Ta2Nb2C3 in R3m by r²SCAN+rVV10 => density of states within about 0.4 eV of the Fermi level 0.326 states/eV per atom
IrPt4 in I4/m by DFT (r2SCAN) => density of states within about 0.4 eV of the Fermi level 1.387 states/eV per atom
Si6CGe5 in P3m1, Sb substituting for Ge (site 1 of 5), 1 in 15 by DFT (LDA) => density of states within about 0.4 eV of the Fermi level 0.110 states/eV per atom
IrPt3Ge2Si2 in Pm, arsenic dopant on a germanium site (AsGe) (next to 2 Ge, 1 Ir and 5 Pt), 12.5% As-doped by DFT (PBE) => density of states within about 0.4 eV of the Fermi level 0.285 states/eV per atom